First-principles data

We ran BEEF-vdW on TiVN (space group P3m1) and found that its DOS within ~0.4 eV of EF is 0.552 states/eV per atom. When the FeNi2(10-10) surface (space group P-62m) (5.9 Å film) is calculated with HSE06 hybrid DFT (remark: doubtful: the cells may be in different spin or electronic states, so their differences needn't come from the stated change), the DOS within ~0.2 eV of EF is 0.296 states/eV per atom, the spin polarisation near the Fermi level is -26.46 % and the maximum site-projected spin moment is 3.320 μB. When Ca2YAu2AgIn3 (space group Amm2) is calculated with MGGAC (remark: doubtful), the DOS within ~0.2 eV of EF is 0.506 states/eV per atom. When Cs2KIrH6 (space group Fm-3m) is calculated with r2SCAN meta-GGA (remark: doubtful), the hole effective mass mh* harmonically averaged over directions is 8.143 m0. When the MgPb2Sn2Se5(100) surface (space group Imm2) (8.3 Å film) is calculated with BLYP, the electron affinity χ is 3.20 eV. When neutral Ni on the P site in UNi2P2 (space group I4/mmm) (25-atom cell, from the pure elements) is calculated with DFT (PBEsol), the formation energy is 1.35 eV. We ran EAM (force field) on Zr2TiAl3 (space group P63/mmc) and found that its modulus of rigidity (Hill average) is 26.97 GPa, its Hill-averaged Young's modulus is 74.55 GPa, its elastic stiffness coefficient c11 is 146.6 GPa, its elastic stiffness coefficient c12 is 87.24 GPa, its elastic stiffness coefficient c13 is 83.92 GPa and its elastic stiffness coefficient c33 is 144.6 GPa. When potassium hexafluoroosmate(V) (space group R-3) is calculated with HSE06 hybrid DFT, the net spin moment is 0.38 μB/atom. We ran MS-PBEl on the ScPd2In2(0001) surface (space group P-3m1) (10.9 Å film) and found that its work function is 3.99 eV. When Sn2SiGeN4 (space group Cm) is calculated with TASK, the electron effective mass m* is 0.30 m0. When NaMg2AlSe2S2 (space group Fmm2) is calculated with r2SCAN meta-GGA (remark: doubtful), the hole effective mass mh* harmonically averaged over directions is 1.884 m0. When the (11-20) surface of LuSF (space group R-3m) (5.8 Å film) is calculated with HSE06 hybrid DFT, the calculated lowest direct bandgap is 3.423 eV. We ran r²SCAN+rVV10 on substitutional Co on the Al site in magnesium aluminium oxide (space group Cmcm) (1 in 20) and found that its substitution energy is 5.65 eV. We ran DFT (PBEsol) on the Nb2CoNi3(10-10) surface (space group P63/mmc) (8.2 Å film) and found that its average distance from each atom to its closest neighbor is 2.442 Å, its geometric slab thickness excluding atomic radii is 6.932 Å and its minimum interatomic distance is 2.271 Å. When BaLaAlS4 (space group P21/m) is calculated with HSE06 hybrid DFT, the calculated largest energy gap near the Fermi level is 2.676 eV and the calculated energy separation between the highest filled and lowest empty states is 2.676 eV. When the neutral W vacancy in WNbS4 (space group P-6m2) (24-atom cell, from the pure elements) is calculated with PET-OMAD-S (machine-learned potential) (remark: doubtful: it includes the strain energy of another functional's geometry), the formation energy is 6.23 eV.